DFT results

Formula & Space group & Method & Directionally averaged hole effective mass (harmonic mean) [mₑ] \\
\hline
AsSbI6 & R3 & PBEsol+D3(BJ) & 0.933 \\